## Zr2TiTe6 (C2/m, no. 12)
rev-vdW-DF2 results
calculated band gap: 0.00 eV

## BaIn4Sb2 (C2/m, no. 12), sheared by +0.75% between the [001] and [010] axes
LDA results
calculated band gap: 0.00 eV

## LiCoC4O4 (P-43m, no. 215), 4 GPa
HSE06 results
calculated band gap: 5.54 eV

## SiGeS4 (I-4, no. 82), under biaxial strain of -2% in the (100) plane
HSE06 results
calculated band gap: 3.67 eV